First-principles data

Crystal; Space group; Case; Functional; Result
Cr2MoS6; C2/m; two-dimensional structure, 1 layer; rev-vdW-DF2; "electronic density of states near the Fermi level (within about 0.2 eV) 0.597 states/eV per atom; degree of spin polarisation around EF 49.25 %; largest atomic spin magnetic moment 0.671 μB"
Hf2CSn MAX phase; P63/mmc; neutral Sn vacancy, 32-atom cell; GGA-PBE; electronic density of states near the Fermi level (within about 0.4 eV) 0.385 states/eV per atom